Computed values

Task: estimate the r2SCAN result for BBaNaO3(110) surface (C2/m, no. 12).
Answer: surface formation energy 0.73 J/m^2

Q: What does r2SCAN+rVV10 give for CoNi2Sb4Ti (P3m1, no. 156)?
A: The formation enthalpy is -0.35 eV per atom.

Q: What does r2SCAN give for Cu2IrO5 (C2/c, no. 15)?
A: The ρ is 8.10 g/cm^3, the energy relative to competing phases is 46 meV/atom, the cohesive energy is 4.36 eV per atom and the D(EF) is 0.30 per eV per atom.

Task: estimate the r2SCAN result for V3Cr5Ag2 (P4/nmm).
Answer: ρ 7.44 g/cm^3, energy relative to competing phases 33 meV/atom, cohesive energy 3.69 eV per atom and D(EF) 0.64 per eV per atom

Task: estimate the r2SCAN result for B18Hf8Mn (R-3m, no. 166).
Answer: formation enthalpy -0.96 eV per atom

Task: estimate the r2SCAN result for As4BaGa2La2 (P2_1/c, no. 14).
Answer: volume per atom 27.8 Å³ per atom

Task: estimate the r2SCAN result for CuNiSi2 (Pmmm, no. 47).
Answer: volume per atom 12.6 Å³ per atom

Q: What does HSE06 give for Al2As3In (Imm2, no. 44)?
A: The computed energy band gap is 1.89 eV.

Task: estimate the r2SCAN+rVV10 result for PtS2Zn (P2/m, no. 10) (treated as non-magnetic).
Answer: volume per atom 19.1 Å³ per atom

Task: estimate the r2SCAN result for ErHfZnSi2 (Pmmn).
Answer: formation enthalpy -0.71 eV per atom

Task: estimate the r2SCAN+U result for Co3Cu2O5 (P-3m1, no. 164).
Answer: volume per atom 10.3 Å³ per atom

Q: What does r2SCAN give for CuZr2N3 (Pnma)?
A: The magnetic moment is 0.00 μ_B/atom.